Calculated properties

| Formula | Functional | Remark | Maximum atom-resolved spin moment [Bohr magnetons] |
|---|---|---|---|
| cochromite (cobalt(II) chromite) | r2SCAN | doubtful: the run may have ended in a false, metastable or unconverged electronic or spin state | 2.894 |